Calculated properties

When FeB-type HfSi in Pnma (+2.4% biaxial strain in the (100) plane) is calculated with PBEsol, the d_max from Si to its first coordination shell is 2.867 Å and the strain perpendicular to the (100) plane is -1.921 %.
We ran PBEsol on SiGe5N8 in Pm (-1% biaxial strain in the (010) plane) and found that its d_max from Si to its first coordination shell is 1.778 Å and its strain perpendicular to the (010) plane is 0.473 %.
When SnSi2Ge3 in Imm2 (-1% uniaxial strain along [010]) is calculated with LDA, the d_max from Si to its first coordination shell is 2.409 Å and the avg. transverse strain ε_T is 0.210 %.
We ran PBE on GeSi2O6 in C2, no. 5 (-1.5% biaxial strain in the (100) plane) and found that its d_max from Si to its first coordination shell is 1.646 Å and its strain perpendicular to the (100) plane is 0.940 %.
When Ge3Si3C in Cm, no. 8 (+1% uniaxial strain along [001]) is calculated with PBEsol, the d_max from Si to its first coordination shell is 2.441 Å.
When TiTaGe2Si2 in F222, no. 22 (-0.75% uniaxial strain along [100]) is calculated with r²SCAN, the d_max from Si to its first coordination shell is 3.322 Å and the avg. transverse strain ε_T is 0.116 %.
When Mg2GeSiO6 in Cc, no. 9 (+1.2% uniaxial strain along [010]) is calculated with r²SCAN, the d_max from Si to its first coordination shell is 1.664 Å and the avg. transverse strain ε_T is -0.323 %.
We ran PBE on Si2CGe in Cm, no. 8 (+2% uniaxial strain along [100]) and found that its d_max from Si to its first coordination shell is 2.467 Å and its avg. transverse strain ε_T is -0.417 %.
We ran PBEsol on SnSiGe8C2 in Cm, no. 8 (+1.6% biaxial strain in the (010) plane) and found that its d_max from Si to its first coordination shell is 1.902 Å and its strain perpendicular to the (010) plane is -0.894 %.
When Co2GeSi in P21 (-0.5% biaxial strain in the (001) plane) is calculated with PBEsol, the d_max from Si to its first coordination shell is 2.813 Å and the strain perpendicular to the (001) plane is 0.473 %.
We ran PBEsol on ordered Si2.5Ge0.5C2 in Cm, no. 8 (-0.5% uniaxial strain along [100]) and found that its d_max from Si to its first coordination shell is 1.952 Å and its avg. transverse strain ε_T is 0.098 %.
When W2MoSi6 in C2/m, no. 12 (-1% biaxial strain in the (010) plane) is calculated with r²SCAN, the d_max from Si to its first coordination shell is 2.619 Å and the strain perpendicular to the (010) plane is 0.506 %.
When Si7C in Amm2, no. 38 (-2.4% biaxial strain in the (001) plane) is calculated with r²SCAN, the d_max from Si to its first coordination shell is 2.369 Å and the strain perpendicular to the (001) plane is 1.705 %.
When TaTi3Si3Ge in Pmm2, no. 25 (-2.4% biaxial strain in the (001) plane) is calculated with PBEsol, the d_max from Si to its first coordination shell is 2.948 Å and the strain perpendicular to the (001) plane is 2.577 %.
When Ni3PdSi4 in Pm, no. 6 (-2.4% uniaxial strain along [010]) is calculated with PBEsol, the d_max from Si to its first coordination shell is 2.737 Å and the avg. transverse strain ε_T is 1.181 %.
We ran r²SCAN on ordered Sn0.5Si0.5O2 in P2, no. 3 (-2% uniaxial strain along [010]) and found that its d_max from Si to its first coordination shell is 1.645 Å and its avg. transverse strain ε_T is 0.393 %.
When orthorhombic SiSe2 in Ibam is calculated with r2SCAN+D3(BJ), the d_max from Si to its first coordination shell is 2.281 Å.
We ran PBE on Ta2NbSi6 in C222 and found that its d_max from Si to its first coordination shell is 2.852 Å.
When RuCoNi2Si8 in P2/m, no. 10 (-4.5% biaxial strain in the (001) plane) is calculated with PBE, the d_max from Si to its first coordination shell is 3.065 Å and the strain perpendicular to the (001) plane is 5.458 %.
We ran PBEsol on Ti2MoPtSi4 in Pm, no. 6 (at 16 GPa) and found that its d_max from Si to its first coordination shell is 2.901 Å and its ΔV/V_0 is -8.743 %.
We ran PBE on ordered PtGe0.375Si0.625 in Pm, no. 6 (+1% biaxial strain in the (001) plane) and found that its d_max from Si to its first coordination shell is 2.987 Å and its strain perpendicular to the (001) plane is -1.021 %.
When ordered Sn0.25Ge0.125Si0.625 in Pm, no. 6 (+4.5% biaxial strain in the (100) plane) is calculated with r²SCAN, the d_max from Si to its first coordination shell is 2.652 Å and the strain perpendicular to the (100) plane is -1.894 %.
We ran PBEsol on Zr4SiC in Imma, no. 74 (+1.6% biaxial strain in the (001) plane) and found that its d_max from Si to its first coordination shell is 2.568 Å and its strain perpendicular to the (001) plane is -1.922 %.
We ran r²SCAN on SnGe4Si7 in Cm (+2.25% uniaxial strain along [010]) and found that its d_max from Si to its first coordination shell is 2.542 Å and its avg. transverse strain ε_T is -0.440 %.
We ran r²SCAN on kyanite (Al2SiO5) in P-1, no. 2 (+3% uniaxial strain along [001]) and found that its d_max from Si to its first coordination shell is 1.654 Å and its avg. transverse strain ε_T is -0.666 %.
When ordered PtGe0.125Si0.875 in Pm, no. 6 (-2.4% biaxial strain in the (001) plane) is calculated with PBE, the d_max from Si to its first coordination shell is 2.942 Å and the strain perpendicular to the (001) plane is 2.800 %.
When Ti2TaVGe2Si6 in C2, no. 5 (-2% uniaxial strain along [010]) is calculated with PBEsol, the d_max from Si to its first coordination shell is 3.249 Å and the avg. transverse strain ε_T is 0.201 %.
When orthorhombic ZnSiN2 in Pna21 (+1.6% biaxial strain in the (010) plane) is calculated with r²SCAN, the d_max from Si to its first coordination shell is 1.762 Å and the strain perpendicular to the (010) plane is -1.047 %.
When ordered Pt2Ge0.5Si0.5 in C2/m, no. 12 (at 1.5 GPa) is calculated with PBEsol, the d_max from Si to its first coordination shell is 2.497 Å and the ΔV/V_0 is -0.694 %.
When GeSi3C in Cm, no. 8 (+2% biaxial strain in the (001) plane) is calculated with PBEsol, the d_max from Si to its first coordination shell is 2.389 Å and the strain perpendicular to the (001) plane is -1.449 %.
When Ba2Si3Ge in Imm2 is calculated with PBEsol, the d_max from Si to its first coordination shell is 2.555 Å.
When TiPt2PdSi4 in Pm (-3% biaxial strain in the (001) plane) is calculated with r²SCAN, the d_max from Si to its first coordination shell is 2.666 Å and the strain perpendicular to the (001) plane is 3.001 %.